Calculated properties

Calculations on monoclinic ordered Cd0.6Hg0.4Se (Cm) with HSE06 hybrid DFT yield a computed largest spacing between adjacent energy levels near the Fermi level of 0.779 eV and a computed energy gap between occupied and unoccupied states of 0.779 eV.

With HSE06 hybrid DFT, we obtain for a neutral O vacancy (site 2 of 3) in Rb4K2Fe2O5 (Cm) (26-atom cell) a computed largest spacing between adjacent energy levels near the Fermi level of 1.641 eV, a computed energy gap between occupied and unoccupied states of 0.382 eV, a net spin magnetization integrated over the cell of 2 Bohr magnetons and a maximum local spin moment of 3.378 Bohr magnetons.

With MN15, we obtain for a neutral lead antisite on the chromium site in rhombohedral Cr2K2O8Pb (R-3m) (simulation box of 26 atoms) (remark: doubtful: the cell's symmetry or starting geometry may have kept it from a lower structure) a computed largest spacing between adjacent energy levels near the Fermi level of 1.971 eV and a computed energy gap between occupied and unoccupied states of 1.971 eV.

With HSE06 hybrid DFT, we obtain for a lutetium atom occupying a lanthanum lattice site (6-fold site) in monoclinic AgLa3O6 (P2/m) (1/12 substitution) (remark: doubtful) a computed largest spacing between adjacent energy levels near the Fermi level of 2.405 eV.

With PBE0, we obtain for In substituting for Si in Gd2Si2O7 (C2/m) (1 in 6) (remark: doubtful: the result may owe much to the strain of another method's geometry) a computed largest spacing between adjacent energy levels near the Fermi level of 5.131 eV and a computed energy gap between occupied and unoccupied states of 1.369 eV.

Calculations on Ba substituting for Rb in Rb2LiCrBr6 (P-3m1) (1 in 6) with r2SCANh yield a computed largest spacing between adjacent energy levels near the Fermi level of 2.273 eV, a computed energy gap between occupied and unoccupied states of 0.337 eV, a net spin magnetization integrated over the cell of 10 Bohr magnetons and a maximum local spin moment of 3.276 Bohr magnetons.

With vdW-DF-cx, we obtain for trigonal Cd5Hg2InS12Zn4 (P3m1) (middle dopant pair) a computed largest spacing between adjacent energy levels near the Fermi level of 0.403 eV and a computed energy gap between occupied and unoccupied states of 0.000 eV.

Calculations on a mercury atom occupying a cadmium lattice site (site 4 of 4) in monoclinic Cd4MgS3Se2 (Cm) (1/16 substitution) with GW (G₀W₀@r2SCAN) yield a computed largest spacing between adjacent energy levels near the Fermi level of 1.958 eV and a computed energy gap between occupied and unoccupied states of 1.958 eV.

With SCAN0, we obtain for orthorhombic MgS4Ta2 (Imm2) (remark: doubtful) a computed largest spacing between adjacent energy levels near the Fermi level of 1.300 eV and a computed energy gap between occupied and unoccupied states of 1.300 eV.

With HSE06 hybrid DFT, we obtain for a sodium atom occupying a potassium lattice site in rhombohedral potassium hydrogen sulfide (R3m) (1/12 substitution) a computed largest spacing between adjacent energy levels near the Fermi level of 4.459 eV and a computed energy gap between occupied and unoccupied states of 4.459 eV.

As measured, ZnTe (F-43m) has a band gap of 2.25 eV (sphalerite, at Γ). Calculations on cubic zinc telluride (F-43m) with r2SCAN meta-GGA yield a computed largest spacing between adjacent energy levels near the Fermi level of 1.785 eV and a computed energy gap between occupied and unoccupied states of 1.785 eV.

Calculations on monoclinic CrF6InSc (C2) with HSE06 hybrid DFT yield a computed largest spacing between adjacent energy levels near the Fermi level of 3.979 eV, a computed energy gap between occupied and unoccupied states of 3.979 eV and a maximum local spin moment of 3.341 Bohr magnetons.

Calculations on Cl substituting for Se (next to 1 Cd and 3 Mg) in Mg2Cd3SSe4 (Imm2) (1 in 12) with PBEsol+D3(BJ) yield a computed largest spacing between adjacent energy levels near the Fermi level of 1.041 eV and a computed energy gap between occupied and unoccupied states of 0.000 eV.

With DFT (PBEsol), we obtain for MgAg2SnS4 (P-42m) a computed largest spacing between adjacent energy levels near the Fermi level of 0.404 eV and a computed energy gap between occupied and unoccupied states of 0.404 eV.

Calculations on a neutral O vacancy (site 10 of 12) in W2CrTeO12 (P1) (32-atom cell) with HSE06 hybrid DFT yield a computed largest spacing between adjacent energy levels near the Fermi level of 2.417 eV and a computed energy gap between occupied and unoccupied states of 2.417 eV.

Calculations on M-type GdTaO4 (C2/c) with DD-r2SCANH yield a computed largest spacing between adjacent energy levels near the Fermi level of 6.324 eV, a computed energy gap between occupied and unoccupied states of 6.324 eV and a maximum local spin moment of 6.954 Bohr magnetons.